Simulation summary

Crystal; Space group; Case; Theory; Remark; Result
Zr3PtNi2Zn3 (10-10) surface; P-62m; 12.0 Å film; DFT-PBEsol; -; surface energy 2.25 J/m²
scheelite SrWO4; I41/a; -; DD-r2SCANH; -; "theoretical widest gap near the Fermi level 7.596 eV; theoretical gap between filled and empty levels 7.596 eV"
B7P4AsSb2; Cm; neutral B vacancy defect (site 7 of 7), 42-atom cell; DFT-r2SCAN; -; "theoretical widest gap near the Fermi level 0.424 eV; theoretical gap between filled and empty levels 0.000 eV"
Hf2ZrNbN4; P4/mmm; -; OFR2; -; density of states within about 0.4 eV of the Fermi level 0.394 states/eV per atom
Ce2GdMn6Si6; Fmmm; -; DFT-PBEsol; -; "density 6.699 g/cm³; mean distance to the nearest neighbour 2.478 Å; lattice constant a 5.493 Å; lattice constant b 10.25 Å; lattice constant c 16.48 Å; mean distance from Gd to its 16 nearest neighbours 3.111 Å"
HfNb2C3; P-3m1; Zr on the Nb site, 1 in 8; DFT-r2SCAN; -; "lattice constant a 3.218 Å; lattice constant c 7.876 Å; mean distance from the doped site to its 6 nearest neighbours 2.298 Å; change in volume per atom 1.173 %"
Sc3NO3; P21/m; (010) surface, 6.3 Å film; DFT-HSE06; -; theoretical band gap 3.80 eV
Co2AlSi2; P-3m1; As on the Al site, 1 in 6; DFT-HSE06; -; density of states within about 0.4 eV of the Fermi level 0.181 states/eV per atom
Y8Ti; I4/mmm; -; DFT (LDA); -; density of states within about 0.2 eV of the Fermi level 1.559 states/eV per atom
In8Se; -; film, in (100) orientation,, about 11 Å thick, with Al for the outermost In; HISS; -; theoretical band gap 0.00 eV
Al2AsSb; P3m1; -; DFT-HSE06; -; theoretical band gap 1.16 eV
LaMnNP; P4/nmm; -; DFT-PBEsol; -; "density of states within about 0.4 eV of the Fermi level 0.445 states/eV per atom; spin polarisation near the Fermi level -14.08 %; largest spin moment on one atom 1.414 μB"
SrCa4Ag2; P21/m; -; HSEsol; -; density of states within about 0.4 eV of the Fermi level 0.688 states/eV per atom
LiZrPdAl; F-43m; Be on the Li site, 1 in 8; optB88-vdW; doubtful: it includes the strain energy of another functional's geometry; substitution energy 0.75 eV
Sc4P2SbAsO16; Immm; -; DFT (LDA); doubtful: it includes the strain energy of another functional's geometry; energy of mixing from Sc2PSbO8 and Sc2PAsO8 in the Cmmm structure 3.480 meV/atom
CaMg4Sn3; P4/mmm; Cd on the Mg site, 6.25% Cd; DFT-HSE06; -; density of states within about 0.4 eV of the Fermi level 0.170 states/eV per atom